DFT results

We ran HSE06+D3(BJ) on Ti2SnS2SeTe3 [P1] and found that its calculated energy gap is 0.00 eV. We ran HSE06 on SrCaAg [I4mm] and found that its calculated energy gap is 0.00 eV. We ran HSE06 on the (11-20) surface of Ti4AlSiC2 [P-6m2] (6.1 Å film) and found that its calculated energy gap is 0.00 eV. We ran HSE06 on a (10-10)-oriented slab of Y3PTe2 (ca. 11 Å thick, in the ordered crystal's own setting, outermost Te sites occupied by Se) and found that its calculated energy gap is 0.00 eV. When Pb4SnSe2Te3 [Imm2] is calculated with LDA, the calculated energy gap is 0.35 eV. We ran r2SCAN+SOC on the (10-11) face of Sc3Zr2N4 [R-3m] (11.0 Å thick film) and found that its calculated energy gap is 0.00 eV. When the (100) face of ordered Hf2Ge0.5Si0.5 [I422] (13.1 Å thick film) is calculated with v2-sregTM, the calculated energy gap is 0.00 eV. When Zr2Ti2PdAu [I-4m2] is calculated with WC, the calculated energy gap is 0.00 eV. We ran HSE06 on the (010) face of M'-gadolinium tantalate (10.9 Å thick film) (remark: doubtful: the k-points may have missed a band edge, or a crossing of bands) and found that its calculated energy gap is 5.70 eV. When La2FeCoSn2N2 [P-4m2] is calculated with HSE06, the calculated energy gap is 0.00 eV. When the (110) face of VW3Cr4 [P4/mmm] (10.5 Å thick film) is calculated with r2SCAN+rVV10, the calculated energy gap is 0.00 eV. When IrCoAl2 [P4/mmm] is calculated with HSE06, the calculated energy gap is 0.00 eV. We ran r²SCAN on the (110) face of MoMn2Al [Fm-3m] (6.2 Å thick film) (remark: doubtful) and found that its calculated energy gap is 0.00 eV. We ran optB88-vdW on a two-dimensional (2D) nanosheet of Cu2CrS4 [I-42m] (1 layer thick) and found that its calculated energy gap is 0.34 eV. We ran HSE06 on the (100) face of Ge11C [C2] (4.1 Å thick film) and found that its calculated energy gap is 0.00 eV. When the (010) surface of NiPS [Pca21] (11.0 Å film) is calculated with r2SCAN+rVV10, the calculated energy gap is 0.00 eV.